EuDyAgS3 in C2/m | DFT (r2SCAN) | net moment without the 4f moments of Dy 0.00 μB per formula unit
EuDyPd2In4 in Amm2 | DFT (r2SCAN) | net moment without the 4f moments of Dy 7.25 μB per formula unit | magnetisation without the 4f moments of Dy 0.47 T | spin polarisation at Fermi level percent without the 4f moments of Dy 31
K2CeDySe4 in No. 10 | r²SCAN+rVV10 | net moment without the 4f moments of Dy 1 μB per formula unit | magnetisation without the 4f moments of Dy 0.049 T
Cs3Ce2DyS6 in No. 12 | r²SCAN+rVV10 | net moment without the 4f moments of Dy 2 μB per formula unit | magnetisation without the 4f moments of Dy 0.064 T
K4CeDy3S8 in R-3m | r²SCAN+rVV10 | net moment without the 4f moments of Dy 1 μB per formula unit | magnetisation without the 4f moments of Dy 0.028 T